| formula | symmetry | functional | remark | electron band mass [mₑ] |
|---|---|---|---|---|
| ScSi<sub>2</sub>TaO<sub>8</sub> | I-4 | GGA-PBEsol | doubtful | 5.29 |
| BaTiN2 | P4/nmm | GLLB-SC | doubtful | 0.38 |
| ordered Sn<sub>0.5</sub>Ge<sub>0.5</sub>S<sub>2</sub> | Pc | r2SCAN+D3(BJ)-ATM | - | 0.40 |
| RbTaOBr<sub>4</sub> | C2 | MVS | doubtful | 1.62 |
| GaPSiSe | P3m1 | r2SCAN+rVV10 | - | 0.30 |
| BaSrMgB2O6 | Cm | r²SCAN | - | 0.67 |
| Sc<sub>3</sub>In<sub>2</sub>GaN<sub>6</sub> | P-3m1 | GGA-PBEsol | - | 0.63 |
| Ba<sub>4</sub>Po<sub>3</sub>S | Pm-3m | r²SCAN | - | 0.38 |
| Al<sub>2</sub>PAsO<sub>8</sub> | Cmmm | TASK | - | 0.43 |
| Bi<sub>2</sub>SO<sub>6</sub> | C2/c | HSE06 | - | 0.54 |
| CsScS<sub>2</sub> | R-3m | WC | - | 0.53 |
| BeZn<sub>2</sub>S<sub>3</sub> | R3m | r²SCAN | - | 0.24 |
| Sn2Ge7Si | P1 | r²SCAN | - | 0.02 |
| ZnLuNO | Pmma | r2SCAN-L | - | 0.25 |
| SrCaZnN<sub>2</sub> | I4mm | r²SCAN | - | 0.37 |
| Tl<sub>2</sub>TeCl<sub>2</sub>Br<sub>4</sub> | I4/m | r²SCAN | - | 0.59 |